When the CsCl-type NiAl(110) / about 10 Å of melt-quenched TaN / CsCl-type NiAl(110) junction (lowest total energy among 3 small samples, stack order bottom → top, close-packed rows aligned parallel) is calculated with LAK + Landauer transport (remark: the same calculation in r2SCAN missed its lab check on sharp joins of pure metals; a learned potential made the glass), the area-specific resistance is 3.76 fΩ m², the electron reflection coefficient R (mean) is 79.4 % and the Landauer conductance per unit area is 0.2113 ×10¹⁵ S/m².